When the vapor-phase ligand metathesis of WF6 with AlH(CH3)2 giving WHF5 and Al(CH3)2F is calculated with PBE0-D3(BJ)//ωB97X-D3(BJ) (remark: not checked against measurements), the enthalpy of the singlet transition state for step 1 of 2 relative to the separated reactants at 298 K is 0.9 kJ mol⁻¹.
We ran PW6B95-D3(BJ)//ωB97X-D3(BJ) on the reaction of TaBr5 with N2H4 to form Ta(NH2NH)Br4 and HBr in the gas phase (remark: the same calculation in ωB97M-V missed its lab check on activation energies) and found that its enthalpy of the singlet transition state for step 1 of 2 relative to the separated reactants at 298 K is -27.8 kJ mol⁻¹.